Computed values

We ran r²SCAN on ScInGeSiO₇ (P1) (remark: doubtful: it includes the strain energy of another functional's geometry) and found that its heat of formation is -2.65 eV/atom.